With GGA-PBEsol, we obtain for Na4Be4AsP3 (space group Imm2) an atomic volume of 17.3 Å3/atom.